Simulation summary

SiSSe [P21/c], free-standing 2D crystal, 2-layer slab
functional: HSE06+D3
cleaving energy: 0.2 J m⁻²

TaSe2 [Cmce], sheet, 2 layers
functional: rVV10
cleaving energy: 0.5 J m⁻²

AsP5 [Cm], free-standing 2D crystal, thickness 1 layer
functional: rev-vdW-DF2
cleaving energy: 0.5 J m⁻²

TeSe2 [R-3m], free-standing 2D crystal, 3-layer slab
functional: HSE06+D3
cleaving energy: 0.2 J m⁻²

AlB2N3 [P63/mcm], sheet, 3 layers
functional: r2SCAN+rVV10
cleaving energy: 0.3 J m⁻²

Au2BrI [P42cm], free-standing 2D crystal, thickness 1 layer
functional: rVV10
cleaving energy: 0.4 J m⁻²

NiV2F12 [P-1], free-standing 2D crystal, thickness 1 layer
functional: rVV10
cleaving energy: 0.2 J m⁻²

NiTa2S6 [C2/m], free-standing 2D crystal, thickness 1 layer
functional: r2SCAN+D3(BJ)
cleaving energy: 0.4 J m⁻²

CeH2P2O6 [P-3m1], sheet, 1 layer
functional: rVV10
cleaving energy: 0.3 J m⁻²

Li2PtBr6 [P-31m], free-standing 2D crystal, 3-layer slab
functional: MACE-MPA-0+D3(BJ) (machine-learned potential)
cleaving energy: 0.2 J m⁻²

AuNbS3 [P21/m], free-standing 2D crystal, thickness 1 layer
functional: HSE06+D3
cleaving energy: 0.4 J m⁻²

GaS2 [P-1], free-standing 2D crystal, 2-layer slab
functional: PET-OMAD-S+D3(BJ) (machine-learned potential)
cleaving energy: 0.5 J m⁻²